Q: What does r²SCAN give for LaLuS3 [Pnma, orthorhombic]?
A: The electron effective mass is 1.15 m_e.

Task: estimate the rev-vdW-DF2 result for Cd2HgO3 [Cc, monoclinic].
Answer: electron effective mass 1.85 m_e

Q: What does HSE06+D3 give for a free-standing 2D crystal of Mg2Ga2S5 [P-3m1, trigonal] (1-layer)?
A: The electron effective mass is 0.20 m_e.

Task: estimate the LDA result for a free-standing 2D crystal of SnAt2 [P63mc, hexagonal] (1-layer).
Answer: electron effective mass 0.18 m_e

Q: What does PBEsol give for scandium(III) selenide [P21/m, monoclinic] (remark: doubtful)?
A: The electron effective mass is 0.68 m_e.

Q: What does mBJ give for AuBS2 [P21, monoclinic]?
A: The electron effective mass is 0.68 m_e.

Task: estimate the HSEsol result for a sheet of Mg2BrI3 [Pm] (1 layer) (remark: doubtful).
Answer: electron effective mass 0.39 m_e

Q: What does r2SCAN+rVV10 give for W2MoS4Te2 [Cm, monoclinic]?
A: The electron effective mass is 0.62 m_e.

Task: estimate the HSE06 result for ordered MgAs1.75P0.25 [P1, triclinic].
Answer: electron effective mass 0.45 m_e

Q: What does optB86b-vdW give for a free-standing 2D crystal of indium monotelluride [R-3m, rhombohedral] (1-layer)?
A: The electron effective mass is 0.13 m_e.

Q: What does PBEsol give for lithium orthovanadate [P2/c, monoclinic]?
A: The electron effective mass is 3.27 m_e.

Task: estimate the PBEsol result for Hf3ZrN4O2 [Amm2] (remark: doubtful: it relaxed to a cell whose proportions differ from the given one's by over 8%).
Answer: electron effective mass 0.31 m_e

Task: estimate the r2SCAN+D3(BJ) result for In6TeS3Se2 [Cm].
Answer: electron effective mass 0.15 m_e

Q: What does HLE16 give for Cu3AgCd2Si2Te8 [C2]?
A: The electron effective mass is 0.15 m_e.

Task: estimate the MS1 result for ZnCd3Si4As8 [C2, monoclinic].
Answer: electron effective mass 0.10 m_e

Task: estimate the HSE06 result for SrCaZrPbO6 [R3, rhombohedral].
Answer: electron effective mass 0.55 m_e